DFT results

## single Al adatom on Al(111) under 3% biaxial tensile strain
r2SCAN+rVV10 results
adatom–Al bond length (shortest) at the most stable site: 2.63 angstrom
perpendicular height over the clean surface's highest atom, in the most favorable site: 1.93 angstrom
net atomic charge from Bader analysis at the most stable site: 0.20 e
size of the adatom's Hirshfeld spin moment at its lowest-energy binding site: 0.00 μ_B
E(hcp) − E(fcc): -0.052 eV